Task: estimate the PBE result for a two-dimensional structure of GeBiSbTe4 in R3m, no. 160 (layer count 2) (remark: doubtful).
Answer: electron affinity χ 4.1 eV

When AlN (wurtzite, P63mc) is measured, the electron affinity is 1.9 eV (298 K).
Task: estimate the PBE+rVV10L result for the (10-10) facet of wurtzite aluminium nitride in P63mc, no. 186 (8.1-Å-thick slab).
Answer: electron affinity χ 3.2 eV

Q: What does r2SCAN give for a sheet of PbCl2?
A: The electron affinity χ is 4.2 eV.

Q: What does LDA give for a sheet of Ti2AsPCl2 in Pm (1 layer) (remark: doubtful)?
A: The electron affinity χ is 4.7 eV.

Task: estimate the HSE06 result for a two-dimensional structure of ZrSnS4 in P2/m, no. 10 (layer count 4).
Answer: electron affinity χ 6.2 eV

Q: What does HSE06@PBE give for the (11-20) facet of ordered Al0.5Ga0.5As in P3m1, no. 156 (12.0-Å-thick slab)?
A: The electron affinity χ is 3.8 eV.

Q: What does PBE give for a film with its surfaces parallel to the (0001) planes of gallia (Ga2O3) (about 9 Å thick, with yttrium in place of the outermost gallium)?
A: The electron affinity χ is 1.1 eV.

Task: estimate the PBEsol result for the (11-20) facet of MgZn2Se3 in P3m1, no. 156 (6.1-Å-thick slab).
Answer: electron affinity χ 3.6 eV

Task: estimate the LAK result for a two-dimensional structure of ZrPtS2Se2 (remark: doubtful).
Answer: electron affinity χ 4.9 eV

Q: What does PBEsol give for the (010) surface of HfSnO4 in P21/m (5.2 Å film)?
A: The electron affinity χ is 4.2 eV.

Q: What does r2SCAN give for the (100) facet of titanium orthosilicate (TiSiO4) in Pmn21, no. 31 (8.4-Å-thick slab)?
A: The electron affinity χ is 3.9 eV.

Task: estimate the PBEsol result for the (010) surface of CdTaVO6 in Cm (5.5 Å film).
Answer: electron affinity χ 5.3 eV